VSe<sub>2</sub> (vanadium(IV) selenide) (space group #64)
functional: r2SCAN+D3(BJ)
largest spin moment on one atom: 1.102 μB